Calculated properties

a single Ru adatom at a B step (with a triangular microfacet), with Sn in every third site of its edge, of Ru(0001) by RPBE (remark: functionals disagree on its spin; the added element's arrangement is assumed) → step-foot site energy referenced to the terrace -0.386 eV
Ir [#225], Co impurity by optB86b-vdW on r2SCAN geometries (remark: the same calculation in r2SCAN missed its lab check on differences between solutes) → equilibrium vacancy-mechanism diffusion activation energy Q, measured from its lowest-energy site 4.08 eV
dissociation of adsorbed Ti(CH2)(CH3) into adsorbed Ti(CH3) and CH2 on the Al-terminated Al3Ti(110) surface by rev-vdW-DF2 (remark: this method puts whole depositions too far uphill) → reaction energy with each species adsorbed separately 0.55 eV
Sr-Sn compound SrSn [#63], DFT-r2SCAN optimised structure, c_0 < a_0 < b_0 by HSE06 + Boltzmann transport with a constant mean free path (remark: the same calculation in r2SCAN missed its lab check; the mean Hall coefficient's sign depends on the scattering that is assumed; so anisotropic that a polycrystal's value can lie far from the mean) → ordinary R_H at 295 K (H ∥ a, low-field limit, negative if electron-like) -19.8 ×10⁻¹⁰ m³/C, low-field ordinary Hall constant at 295 K for a field applied along the b direction (positive if hole-like) 7.82 ×10⁻¹⁰ m³/C, low-field ordinary R_H (295 K, H ∥ c) -6.97 ×10⁻¹⁰ m³/C, low-field ordinary Hall constant at 295 K, averaged over field directions (positive if hole-like) -6.33 ×10⁻¹⁰ m³/C
amorphous Al2O3 with 7.2 OH/nm², bis(cyclopentadienyl)dihydridomolybdenum adsorbed on a full inhibitor layer of bis(dimethylamino)dimethylsilane (bound by SiMe2(NMe2)2 + H* → SiC4H12N* + C2H7N; 1.8 per nm²), less one molecule per cell,, slab cell with a surface area of 1.11 nm² by rev-vdW-DF2//r2SCAN+rVV10 (remark: not checked against measurements; one patch of a glass that a learned potential made; the slab has a lower form) → adsorption energy of the intact molecule, negative when bound -1.02 eV
aqueous cleavage of the Si-H bond of Si-H on the dimer of a nine-atom cage cut from Si(100) and capped with H (a cluster model of silicon) by HF2⁻, microsolvated by 3 extra waters, 1 mol/L etchant, associative route by ωB97M-V/SMD//B3LYP-D4 (remark: this method missed its lab check) → ΔE_elec of the reactant complex vs. separated reactants -23.9 kJ/mol, ΔE_elec of TS1 (Si-F formation) vs. separated reactants 30.4 kJ/mol, electronic energy of the adduct intermediate relative to the separated reactants 7.1 kJ/mol, ΔE_el(TS2, Si–H cleavage + H transfer) vs. separated reactants 65.0 kJ/mol, electronic energy of the post-reaction complex with respect to the separated reactants -58.2 kJ/mol
Fe single atom on pristine 1T-phase PtS2 monolayer, free-standing, as adsorbed by r2SCAN+rVV10 → Bader charge of Fe 0.86 e, nearest-neighbour Fe–S distance 2.24 Å
Al vacancy on the Ca-terminated (111) surface of C15 Al2Ca, most stable rearrangement of the surface atoms found with 1×1 periodicity by RPBE (remark: not checked against measurements; this form of the face wouldn't be stable in equilibrium) → effective formation energy at 300 °C relative to the stoichiometric bulk crystal 1.24 eV
monoclinic HfO2, Ta dopant on a Hf site by r2SCAN with HSE06 band edges (remark: such peaks were too low in GaN; this method missed its lab check on levels) → luminescence band maximum for radiative capture of a hole by the defect with charge 0 3.64 eV
gaseous Zr(SiMe3)Cl3⁺, doublet, cation of: trichloro(trimethylsilyl)zirconium by ωB97X-D3(BJ) → Zr–Si distance 2.879 Å, Zr–Cl distance (center to ligand) 2.289 Å, Cl–Zr–Cl valence angle 119 deg, θ_min(Cl–Zr–Si) 95 deg, θ_max(Cl–Zr–Si) 96 deg
O-elimination step cyclo[C(CO)CHCHCHCH]* → cyclo[C(C)CHCHCHCH]* + O* on an Rh(211) slab by harmonic transition-state theory on optB88-vdW//rev-vdW-DF2 (remark: the same calculation in rev-vdW-DF2 missed its lab check on barriers) → log10 of the forward rate coefficient in s⁻¹ at 200 °C 3.2, log10 of the forward rate coefficient in s⁻¹ at 300 °C 4.8, log10 of the forward rate coefficient in s⁻¹ at 400 °C 6.0, log10 of the reverse reaction rate per site in s⁻¹ at unit coverages and 300 °C 3.1, log10 of the reactive uptake coefficient per gas-surface collision at T = 300 °C 0.0
exit-channel complex of the protolysis IrCl3(g) + HI(g) → IrCl2I(g) + HCl(g), triplet multiplicity by ωB97M-V//ωB97X-D3(BJ) (remark: not checked against measurements; strong spin-orbit coupling is left out) → enthalpy minus the summed enthalpies of the isolated reactants, all at 298 K -104.3 kJ/mol